Computed values

B1 MgO, Sc$_{Mg}$ defect by DD-RSH-CAM (remark: this method missed its lab check on levels) => luminescence band width at 300 K for capture of a hole by the defect with charge 0 0.82 eV
alpha-Al2O3 in R-3c, interstitial Ag by DD-RSH-CAM (remark: a lower state may be missing; the guest may have taken a host atom's site; the carriers may be the host's own; this method missed its lab check on levels) => full width at half maximum of the emission band at 300 K for electron capture at charge +2 0.88 eV
CuAu-ordered GaAlAs2 in P-4m2, Sn on As's site, an ordered alloy by DD-RSH-CAM (remark: a lower state may be missing; this method missed its lab check on levels) => full width at half maximum of the emission band at 300 K for electron capture at charge 0 0.28 eV
zinc-blende AlAs in F$\bar{4}$3m, O$_{As}$ defect by DD-RSH-CAM (remark: a charge may not be stable; this method missed its lab check on levels) => luminescence band width at 300 K for capture of a hole by the defect with charge 0 0.40 eV
cubic Sc2O3 in Ia-3, H on O's site by HSE06 (remark: this method missed its lab check on levels) => luminescence band width at 300 K for capture of a hole by the defect with charge 0 0.64 eV
tetragonal TiPbO$_{3}$ in P4mm, Y$_{Pb}$ defect by HSE06 (remark: this method missed its lab check on levels) => luminescence band width at 300 K for capture of a hole by the defect with charge 0 0.64 eV
α-Si$_{3}$N$_{4}$, Fe$_{Si}$ defect, 6c Wyckoff site, 4 N neighbors, mean distance 1.74 Å by DD-RSH-CAM (remark: this method missed its lab check on levels) => luminescence band width at 300 K for capture of a hole by the defect with charge -2 0.67 eV
alpha-MoTe$_{2}$, Si$_{Mo}$ defect by HSE06 => luminescence band width at 300 K for capture of a hole by the defect with charge -1 0.18 eV
alpha-quartz GeO$_{2}$ in P3$_{1}$21, In$_{Ge}$ defect by DD-RSH-CAM (remark: this method missed its lab check on levels) => full width at half maximum of the emission band at 300 K for electron capture at charge 0 0.83 eV
Al$_{7}$ScN$_{8}$ in Cm, As$_{i}$ defect, ordered phase of the alloy by HSE06 (remark: a lower state may be missing; this method missed its lab check on levels) => full width at half maximum of the emission band at 300 K for electron capture at charge +1 0.60 eV
GaAl7N8 in Cm, Co on Ga's site, an ordered alloy by HSE06 (remark: this method missed its lab check on levels) => full width at half maximum of the emission band at 300 K for electron capture at charge 0 0.58 eV
alpha-AlF3 in R-3c, interstitial Cr by DD-RSH-CAM (remark: a lower state may be missing; this method missed its lab check on levels) => luminescence band width at 300 K for capture of a hole by the defect with charge +1 0.86 eV
fluorite CaF$_{2}$, S$_{F}$ defect by DD-RSH-CAM (remark: this method missed its lab check on levels) => luminescence band width at 300 K for capture of a hole by the defect with charge -1 0.74 eV
cubic BAs in F-43m, La on B's site by DD-RSH-CAM (remark: not converged with the cell's size) => full width at half maximum of the emission band at 300 K for electron capture at charge +1 0.23 eV
alpha-GeTe in R3m, Co$_{i}$ defect by DD-RSH-CAM (remark: a lower state may be missing; this method missed its lab check on levels) => luminescence band width at 300 K for capture of a hole by the defect with charge +1 0.19 eV
ferroelectric LiNbO3 in R3c, interstitial Al by DD-RSH-CAM (remark: a lower state may be missing; the guest may have taken a host atom's site; this method missed its lab check on levels) => luminescence band width at 300 K for capture of a hole by the defect with charge +2 0.67 eV